r2SCAN+rVV10//rev-vdW-DF2 predicts that the reaction SiH2Cl2* → SiHCl2* + H* on Si-terminated IrSi(011) (axes b < a < c) precovered with 7.6 Si per nm² (1.57 nm² cell) (remark: the same calculation in rev-vdW-DF2 missed its lab check on clean surfaces' barriers; a pose with a barely broken bond is lower; an adsorbed state may be short-lived) has a reverse activation barrier from the separately adsorbed products of 1.36 eV.